compound, symmetry, case, method, result
tetragonal Ti2Si, I4/mcm, "neutral vacant Si site, in the silicon-rich limit", r²SCAN, unrelaxed formation energy 3.57 eV; change of net moment 0.0 μB
cubic ordered GaSb0.25As0.75, P-43m, "neutral vacant Ga site, in the gallium-rich limit", r2SCAN+rVV10, unrelaxed formation energy 3.47 eV
monoclinic SrIrO4, C2/c, "neutral vacant Ir site, in the iridium-rich limit", r²SCAN, unrelaxed formation energy 10.92 eV; change of net moment 1 μB
rhombohedral MgZnTeSe, R3m, "neutral vacant Te site, in the tellurium-rich limit", r2SCAN+rVV10, unrelaxed formation energy 4.42 eV; change of net moment 0.0 μB
hexagonal Mn5Ge3, P63/mcm, "neutral vacant Ge site, in the germanium-rich limit", r²SCAN, unrelaxed formation energy 2.17 eV; change of net moment 2.5 μB
tetragonal Sc5Pd4Ag, P4/mmm, "neutral vacant Sc site, Wyckoff position 2g (0, 0, 0.39), Sc-rich limit", r²SCAN, unrelaxed formation energy 2.35 eV; change of net moment 0.0 μB
orthorhombic LaYO3, -, "neutral vacant O site, 8d site (0.19, 0.57, 0.69), O-rich conditions", r²SCAN, unrelaxed formation energy 6.97 eV; change of net moment 0.0 μB
α-WSi2, -, "neutral vacant W site, in the tungsten-rich limit", r²SCAN, unrelaxed formation energy 3.41 eV; change of net moment 0.0 μB
pyrite-type NiS2, Pa-3, "neutral vacant Ni site, in the nickel-rich limit", r²SCAN, unrelaxed formation energy 2.27 eV
chalcopyrite CuGaS2, I-42d, "neutral Cu vacancy, Cu-rich", r²SCAN, unrelaxed formation energy 0.74 eV
tetragonal Ca2MnIr3Ge4, P-4m2, "neutral vacant Mn site, in the manganese-rich limit", r²SCAN, unrelaxed formation energy 1.52 eV; change of net moment 2.9 μB
Mo3RhB3, Cmcm, "neutral Rh vacancy, Rh-rich", r²SCAN, unrelaxed formation energy 2.20 eV; change of net moment 0.0 μB